First-principles data

At the HSE12 level, a sheet of boron monoselenide (BSe) [R-3m, no. 166] (4-layer-thick film) shows an absorptance of the freestanding film at 589 nm of 0.000 % and an absorptance of the freestanding film at 193 nm of 38.54 %. According to GW (G0W0 from r2SCAN), the (001) surface of rock-salt KBr [Fm-3m] (19.7 Å film) (remark: doubtful) has an absorptance of the freestanding film at 589 nm of 0.000 % and an absorptance of the freestanding film at 193 nm of 0.000 %.